First-principles data

| Crystal | Symmetry | Case | Theory | Remark | Surface energy σ [J m-2] |
|---|---|---|---|---|---|
| monoclinic Sb₄SeTe₅(010) surface | C2/m | 8.5 Å thick | DFT-r2SCAN | doubtful: it includes the strain energy of another functional's geometry | 0.2 |
| GaAlP2 | Pmc21 | (010) surface, 20.0 Å film | DFT-PBEsol | - | 0.9 |